Computed values

Formula  Space group  System  Method  Result
rhombohedral Bi3SbTe6  R-3m, rhombohedral  Ag_i center, ordered phase of the alloy  DFT-HSE06  distance from the Ag atom to its nearest neighbour, Te (charge +1) 2.93 Å
rhombohedral bismuth telluride  R-3m, rhombohedral  Ag_Bi center  r2SCAN+rVV10  distance from the Ag atom to its nearest neighbour, Te (charge -1) 2.89 Å; displacement of the Ag atom from the lattice site (charge -1) 0.16 Å; distance from the Ag atom to its nearest neighbour, Te (charge -2) 2.75 Å; displacement of the Ag atom from the lattice site (charge -2) 0.83 Å